First-principles data

formula & space group & case & functional & remark & result \\
\hline
amorphous InGaZnO4 of low density (4.75 g/cm³) & - & O atom (bonded to 2 In and 1 Ga; 3.94 Å from the defect) at an O vacancy (charge 0; the missing O was bonded to 3 In; nearest metals In at 1.9 Å, In at 2.0 Å, In at 3.0 Å, Zn at 3.3 Å and In at 3.6 Å) & r2SCAN & not checked against measurements; a learned potential made the glass; with the core hole its sign may differ & O 1s XPS binding energy shift (initial-state approximation) referenced to the mean of all O sites in the defect-free film -0.11 eV; initial-state contribution to the O 1s binding energy shift, referenced to the same atom with no defect present -0.01 eV \\
N on O's site in amorphous In-Zn oxide (In:Zn = 1:1) & - & at an O site originally bonded to In at 2.08 Å, In at 2.12 Å, In at 2.15 Å & HISS & a learned potential made the glass; not checked against measurements, and a related check on crystals missed; a single hole may be bound too weakly; one site in one model; may include the glass's own relaxation; includes a lasting rearrangement of the glass & donor ionization energy (0/+) 2.39 eV; transition level ε(0/+) measured from the VBM 0.44 eV \\
the reaction TiCl* → Ti* + Cl* on Si-terminated C54-TiSi2(111) precovered with 8.8 Si per nm² & - & 1.36 nm² cell & harmonic transition-state theory on optB88-vdW//rev-vdW-DF2 & the same calculation in rev-vdW-DF2 missed its lab check on clean surfaces' barriers & base-10 logarithm of the forward reaction rate constant in s⁻¹ at 200 °C 0.5; base-10 logarithm of the forward reaction rate constant in s⁻¹ at 300 °C 2.5; base-10 logarithm of the forward reaction rate constant in s⁻¹ at 400 °C 3.9; log10 of the reverse rate coefficient in s⁻¹ per surface site at 300 °C, for unit coverages of the reacting species 10.7 \\
amorphous SiO$_{2}$ with 4.1 OH/nm² & - & reaction O-H* + MoO2Cl2 → O-MoO2Cl* + HCl at a full inhibitor layer of (diethylamino)trimethylsilane (bound by SiMe3(NEt2) + H* → SiC3H9* + C4H11N; 2.8 per nm²), less one molecule per cell,, simulation cell cross-section 1.45 nm² & HSE06-D3(BJ)//r²SCAN+rVV10 & not checked against measurements; one patch of a glass that a learned potential made; the slab has a lower form & energy of the transition state with respect to the separated reactants 0.20 eV; surface reaction barrier starting from the adsorbed state 0.83 eV; reaction energy from the separated reactants to the adsorbed products -0.38 eV; ΔE$_{rxn}$ (separated reactants → separated products) 0.02 eV \\
alpha-alumina & - & yttrium substitutional on aluminum, total magnetization (μB): 1 for q = +1, 0 for q = 0 & r²SCAN + one-dimensional multiphonon theory with HSE06 coupling & one charge would lose its carrier to a band; depends on the cell's size; from an extrapolated curve; such values missed their lab check badly, and real capture can be far faster & hole-capture cross section of the 0 charge state at room temperature, direct multiphonon process 1.8e-19 cm² \\
β-Si3N4 & P63/m & C on Si's site next to P on Si's site, charge 0, spin 1/2, about C1 symmetry, nucleus: C with 3 N at 1.44 to 1.46 Å, part of the defect and with the most spin & DD-PBE0 on HSE06 geometries & - & ¹³C isotropic hyperfine parameter a$_{iso}$ 174 MHz; ¹³C anisotropic hyperfine parameter b (A∥ = a + 2b) 78.6 MHz; spin density integrated over the atom's Voronoi cell 0.652 electrons \\
zinc-blende BP & F-43m & Mg on B's site, charge -1, no free-carrier scattering, 1e20 defects/cm³ & HSE06 (partly with r²SCAN force constants) + T-matrix and Boltzmann transport & the same calculation in r2SCAN missed its lab check on dopants that give free carriers & lattice thermal conductivity at room temperature with defect scattering from the mass difference only 432 W/(m K); lattice thermal conductivity at room temperature with defect scattering from force-constant changes only 189 W/(m K) \\
ZrO$_{2}$ (Pca2₁) & - & (001) epitaxial film, in-plane biaxial strain 0% & LDA & not checked against measurements & ⟨ε^S⟩, static relative permittivity 24.5; low-frequency dielectric constant along the growth direction at constant strain 25.5; average high-frequency dielectric constant ε$_{∞}$ 5.50; long-axis (a) static dielectric constant, strain-clamped 21.3; constant-strain static dielectric constant, b-axis component 26.8; ε$_{cc}$(0) at fixed strain, c being the polar axis 25.5 \\
vanadium substitutional V_Zr in free-standing ML 1T-ZrSe$_{2}$ & - & - & r²SCAN+rVV10+SOC & such values missed their lab check & transition level ε(2-/-) measured from the VBM 0.81 eV; transition level ε(2-/-) measured down from the CBM -0.13 eV; vacuum-aligned ε(-1/-2) -5.02 eV \\
copper dialuminide (CuAl$_{2}$) & I4/mcm & titanium substitutional on copper & r2SCAN & - & point-defect relaxation volume from a 192-site supercell calculation 12.1 Å³; distance from the point-defect atom to the closest copper atom 2.43 Å; QTAIM charge of the Ti defect atom 0.63 e \\
disordered RuO2 layer on Ru(0001), with 3.8 OH per nm² (a model of ruthenium's native oxide) & - & reaction pyridine → C5H5N* (in which its C bonds to the surface's O), 1.57 nm² cell & r²SCAN+rVV10 & one patch of a glass that a learned potential made & length of the new C-O bond in the product (shorter of two) 1.44 Å; length of the new C-O bond in the product (longer of two) 1.45 Å \\
zinc oxide (ZnO) & - & silver substitutional on zinc, charge 0, spin 1/2, about C3v symmetry, nucleus: Zn with 4 O at 1.94 to 1.98 Å, 3.3 Å from the atom with the most spin, mean of 6 alike & HSE06 & - & zinc-67 nuclear quadrupole coupling constant (NQCC) -5.51 MHz; EFG asymmetry parameter η 0.55; spin density integrated over the atom's Voronoi cell -0.001 electrons \\
H$_{2}$Se on an otherwise clean Cu(111) surface & - & molecular adsorbate, areal density 1.14 nm⁻² & rev-vdW-DF2 & the same calculation in r2SCAN+rVV10 missed its lab check & adsorption energy (negative if bound) -0.52 eV \\
(100)-oriented orthorhombic HfO$_{2}$ on amorphous Al$_{2}$O$_{3}$ & - & O atom (bonded to 2 Al at 1.73 to 1.83 Å and 1 Hf at 2.15 Å; 0.6 Å into the amorphous Al2O3 from the interface) in a stack & PBEsol ΔSCF on HSE06 geometries & atoms' shifts narrowly missed their lab check; one small model of the interface; the band offset between the layers probably has the wrong sign & O 1s core-electron binding-energy shift ΔE$_{b}$ against the site-averaged value inside orthorhombic HfO$_{2}$ 0.07 eV; initial-state part of the O 1s shift (relative to the mean line inside the orthorhombic HfO2) -0.58 eV; final-state (screening) part of the O 1s shift (relative to the mean line inside the orthorhombic HfO2) 0.65 eV \\
breakdown of Rh(CH$_{2}$CHCH$_{2}$)(CO) already adsorbed on rhodium (111) into Rh(CO)* and CH$_{2}$CHCH$_{2}$* & - & - & harmonic transition-state theory on r²SCAN+rVV10//rev-vdW-DF2 & the same calculation in rev-vdW-DF2 missed its lab check on barriers; DFT didn't follow the whole path; the slab's lower magnetic state isn't used & base-10 logarithm of the forward reaction rate constant in s⁻¹ at 200 °C 11.5; base-10 logarithm of the forward reaction rate constant in s⁻¹ at 300 °C 11.7; base-10 logarithm of the forward reaction rate constant in s⁻¹ at 400 °C 11.8; log10 of the reverse rate coefficient in s⁻¹ per surface site at 300 °C, for unit coverages of the reacting species 12.0 \\
the reaction BF* + H* → HF* + B* on Ru(0001) & - & - & optB88-vdW//rev-vdW-DF2 & the same calculation in rev-vdW-DF2 missed its lab check & E$_{a}$ relative to separately adsorbed reactants 2.51 eV \\
single Cu adatom on the Co(0001) surface alloy with 25 at.% Ir in the outermost layer & - & - & RPBE & the added element's arrangement is assumed & shortest distance to an Co atom at the most stable adsorption site 2.46 Å; h$_{ad}$ at the global-minimum site (zero at the clean surface's outermost atom) 1.96 Å; Bader charge in the most favourable adsorption site 0.12 e; magnitude of the Hirshfeld atomic spin population N↑ − N↓ of the adatom at the minimum-energy site 0.10 Bohr magnetons \\
wurtzite AlN alloyed with Sc at 16.7% of cation sites, with Sc filling contiguous (0001) planes in turn & - & Al$_{40}$Sc$_{8}$N$_{48}$ supercell, zero stress, monodomain & LDA & - & piezoelectric coefficient e$_{33}$ 1.71 C m⁻²; piezoelectric coefficient e$_{31}$ -0.61 C m⁻²; piezoelectric coefficient e$_{15}$ -0.38 C m⁻²; substrate-clamped piezoelectric coefficient (e$_{31}$,f) -1.33 C m⁻² \\
amorphous TiO$_{2}$ with 4.1 OH/nm² & - & (benzene)(1,3-cyclohexadiene)ruthenium adsorbed, surface cell area 1.46 nm², p = 10 Pa & transition-state theory on HSE06-D3(BJ)//r²SCAN+rVV10 & not checked against measurements; one patch of a glass that a learned potential made & log₁₀ of the equilibrium fractional surface coverage of the undissociated molecule at 250 °C, reactions excluded -2.3 \\
Sc–ligand bond breaking in Sc(CH$_{3}$CH(CH$_{2}$)CH$_{3}$)Br$_{2}$* to produce ScBr$_{2}$* + CH$_{3}$CH(CH$_{2}$)CH$_{3}$* on the Al/Sc-terminated Al$_{3}$Sc(111) slab & - & - & RPBE//rev-vdW-DF2 & - & activation energy (E$_{a}$) relative to the adsorbed reactant state 0.52 eV \\
silicon (Si) & - & interstitial platinum atom, neutral charge state & HSE06 (partly with r²SCAN force constants) + T-matrix and Boltzmann transport & the same calculation in r2SCAN missed its lab check; from a small supercell, whose images affect the defect strongly; rough, as an atom is too loosely held to be harmonic & lattice thermal conductivity κ$_{L}$ (300 K, 1e17 defects/cm³) 172 W/(m K); κ$_{ph}$ (T = 300 K, n$_{def}$ = 1 × 10¹⁸ cm⁻³) 161 W/(m K); k$_{L}$ (300 K, defect conc. 1e19 cm⁻³) 124 W/(m K); phonon thermal conductivity at room temperature and a defect density of 1 × 10²⁰ cm⁻³ 55.9 W/(m K) \\
first transition state in the aqueous cleavage of the Si-O bond of Si(CH3)3-OSiH3 (a cluster model of a low-k organosilicate) by water (helped by ethylenediamine) & - & 3 further explicit waters, etchant at 1 mol/L, associative path; at this point: Si-O forms and H transfer & B3LYP-D4/C-PCM & - & internuclear distance of the scissile Si–O bond to the leaving group 1.771 Å; imag. freq. (abs. value) 144 cm^-1; forming Si–O bond distance 2.403 Å; angle between the forming bond and the leaving-group bond 173 degrees \\
gaseous SH(NEt2)⁺ & - & doublet, cation of: (diethylamido)hydridosulfur & ωB97X-D3(BJ) & - & ZPE 4.083 eV \\
carbon (C) & Fd-3m & extrinsic stacking fault (ESF) on (111), repeat distance 51 Å & HSE06 on r²SCAN geometries & - & calculated bandgap of the fault-free crystal 5.296 eV \\